First-principles data

compound  symmetry  system  measured  theory  remark  result
chalcopyrite CdSiAs2(110) surface  I-42d, no. 122  6.3 Å film  bulk CdSiAs2 (chalcopyrite, I-42d): band gap 1.55 eV (at Γ)  DFT-PBEsol  -  computed band gap 0.45 eV
trigonal W2CO(11-20) surface  P3m1, no. 156  5.9 Å film  -  DFT-PBE  doubtful: it includes the strain energy of another functional's geometry  surface energy γ 1.03 J/m²
orthorhombic TiIrO4  Cmmm, no. 65  -  -  DFT-PBEsol  -  density of states within about 0.2 eV of the Fermi energy 0.368 states/eV per atom
rhombohedral K4ZnP2  R-3m, no. 166  Si_P center, 1 in 8  -  DFT-PBEsol  doubtful  net spin magnetic moment per cell 1 μB
wurtzite AlAs  P63mc  (10-10) surface, 10.3 Å film  -  PET-OMat-S (machine-learned potential)  -  surface energy γ 0.63 J/m²
monoclinic Mg6SnZnO8  C2/m, no. 12  Al_Mg center (site 1 of 3), 8.33% Al  -  DFT-PBE  doubtful: the moment doesn't fit the electron count, so bands are partly filled on this k-mesh  net spin magnetic moment per cell 0.871 μB; largest single-site spin moment (m_max) 0.198 μB
CsRbI2  R-3m  -  -  DFT-PBE  -  enthalpy of formation -1.66 eV/atom
orthorhombic SnSSe(110) surface  Imma, no. 74  8.0 Å film  -  HSE06@PBE  -  computed minimum direct band gap 1.505 eV
SrMgInAg  I4/mmm  -  -  DFT-PBEsol  -  density of states within about 0.4 eV of the Fermi energy 0.485 states/eV per atom
TiSe2  -  sheet  -  r2SCAN+rVV10  -  density of states within about 0.4 eV of the Fermi energy 0.232 states/eV per atom
hexagonal GdCl3  P63/m, no. 176  -  saturation moment per atom 1.75 μB  DFT-HSE06  -  magnetic moment 1.75 μB per atom
rock-salt ZrN  Fm-3m  (110) surface, 8.0 Å film  -  DFT (LDA)  -  surface energy γ 3.14 J/m²
tetragonal Ni4GaAl3  P4/mmm, no. 123  -  -  DFT-PBE  -  density of states within about 0.4 eV of the Fermi energy 0.428 states/eV per atom
orthorhombic Rb2K2OBr2  Imm2, no. 44  -  -  WC  -  enthalpy of formation -1.67 eV/atom
tetragonal ZnPb  P4/mmm, no. 123  -  -  MACE-MPA-0 (machine-learned potential)  doubtful  cell volume per atom 24.4 A^3/atom
tetragonal LiSb  P4/mmm, no. 123  -  -  rSCAN  doubtful  density of states within about 0.4 eV of the Fermi energy 0.324 states/eV per atom
tetragonal Ta3B2  P4/mbm, no. 127  -  -  DFT-PBE  -  density of states within about 0.4 eV of the Fermi energy 0.288 states/eV per atom
NiS  -  (001)-oriented film, about 14 Å thick  -  DFT (LDA)  -  density of states within about 0.2 eV of the Fermi energy 0.788 states/eV per atom
tetragonal TiIr2Al  P4/mmm, no. 123  O_i^× center, 32-atom cell, from the pure elements  -  MACE-MPA-0 (machine-learned potential)  -  energy of formation -0.08 eV
AgCuAl3  P3m1  (11-20) surface, 6.4 Å film  -  DFT-PBE  -  mean nearest-neighbour (NN) spacing 2.561 Å; z_max − z_min of the slab's atomic positions 4.735 Å; minimum distance between any two atoms 2.478 Å
rhombohedral Mg2In3AlO8  R-3m, no. 166  Vac_In^× center, 28-atom cell, from the pure elements  -  DFT-PBEsol  -  energy of formation 8.29 eV
rhombohedral MgInAlO4  R3m, no. 160  -  -  DFT-PBEsol  without LO-TO splitting  highest Γ-point phonon frequency 704 cm^-1
PtNi5  Cmmm  (100) surface, 7.2 Å film  -  DFT-PBE  -  magnetic moment 0.64 μB per atom
Sc2TeSe  P3m1  I substituting for Te (site 2 of 3), 1 in 9  -  PBE+D3(BJ)  -  density of states within about 0.4 eV of the Fermi energy 0.614 states/eV per atom